## low-density amorphous InGaZnO4 (4.75 g/cm³), O atom (bonded to 2 In and 2 Zn; 2.55 Å from the defect) at an O vacancy holding one H (charge +1; as H on metal; the missing O was bonded to 2 In and 1 Ga; nearest metals Ga at 1.7 Å, In at 2.0 Å, In at 2.4 Å, Ga at 3.3 Å and Zn at 3.8 Å)
HSE06 on r2SCAN geometries results
remark: such values missed their lab check; a learned potential made the glass
¹⁷O NMR quadrupolar coupling parameter C_Q: 3.93 MHz

## amorphous In-Ga-Zn-O (In:Ga:Zn = 2:1:1), O atom (bonded to 2 In and 1 Ga; 2.77 Å from the defect) at interstitial H (charge -1; as a hydroxyl; nearest metals Ga at 2.4 Å, Zn at 2.5 Å, In at 2.6 Å, Zn at 2.7 Å and Ga at 3.1 Å)
HSE06 on r2SCAN geometries results
remark: such values missed their lab check; a learned potential made the glass; metals trap two of the electrons, and in HSE06 such forms are almost never as stable as charge +1; includes a lasting rearrangement of the glass
¹⁷O NMR quadrupolar coupling parameter C_Q: 4.66 MHz

## amorphous In-Ga-Zn-O (In:Ga:Zn = 5:1:6), O atom (bonded to 3 In; to 4 In without the defect; 2.65 Å from the defect) at an O vacancy holding one H (charge +1; as H on metal; the missing O was bonded to 1 In, 1 Ga and 1 Zn; nearest metals Ga at 1.8 Å, Zn at 2.0 Å, In at 2.5 Å, Zn at 3.3 Å and In at 3.8 Å)
r²SCAN results
remark: such values missed their lab check; a learned potential made the glass
¹⁷O NMR quadrupolar coupling parameter C_Q: 5.05 MHz
electric-field-gradient (EFG) asymmetry η: 0.46

## amorphous In-Ga-Zn-O (In:Ga:Zn = 3:2:1), O atom (bonded to 2 In, 1 Ga and 1 Zn; 2.61 Å from the defect) at an O vacancy holding one H (charge -1; as H on metal; the missing O was bonded to 3 In and 1 Ga; nearest metals Ga at 2.0 Å, In at 2.3 Å, In at 2.3 Å, In at 2.8 Å and Zn at 3.5 Å)
HSE06 on r2SCAN geometries results
remark: such values missed their lab check; a learned potential made the glass; it may ionize in a larger cell; metals trap two of the electrons, and in HSE06 such forms are almost never as stable as charge +1; includes a lasting rearrangement of the glass
¹⁷O NMR quadrupolar coupling parameter C_Q: -3.19 MHz